First-principles data

TlFe3(SO4)2(OH)6 in R-3m / r2SCAN+U / one-dimensional rms displacement of Tl atoms at 0 K 0.040 Å / one-dimensional rms displacement of Fe atoms at 0 K 0.042 Å / one-dimensional rms displacement of H atoms at 0 K 0.137 Å / one-dimensional rms displacement of S atoms at 0 K 0.043 Å / one-dimensional rms displacement of O atoms at 0 K 0.062 Å
monoclinic ordered W<sub>0.25</sub>Mo<sub>0.75</sub> in P2/m / r2SCAN / one-dimensional rms displacement of W atoms at 0 K 0.026 Å / one-dimensional rms displacement of Mo atoms at 0 K 0.031 Å
Nd2MoO4(SeO3)2 in P-1 / r2SCAN / one-dimensional rms displacement of Nd atoms at 0 K 0.033 Å / one-dimensional rms displacement of Mo atoms at 0 K 0.036 Å / one-dimensional rms displacement of Se atoms at 0 K 0.037 Å / one-dimensional rms displacement of O atoms at 0 K 0.062 Å
HfFe6Ge6 in P6/mmm / r2SCAN / one-dimensional rms displacement of Hf atoms at 0 K 0.031 Å / one-dimensional rms displacement of Fe atoms at 0 K 0.039 Å / one-dimensional rms displacement of Ge atoms at 0 K 0.039 Å